Calculated properties

When a Cl atom (bonded to Zr of the surface; accepting an H bond from O) of reacted SiMe3Cl (split into C3H9Si (on O) and Cl (on Zr)) on hydroxylated monoclinic ZrO2(001), with 7.5 bridging OH per nm² (coverage 0.93 per nm²) is calculated with r2SCAN+rVV10 (remark: other products may be lower), the Cl–Zr bond length to the surface is 2.58 Å, the H···A contact length of the accepted hydrogen bond (D = O) is 2.46 Å and the z − z(top heavy atom of the adsorbate-free surface) is 1.2 Å.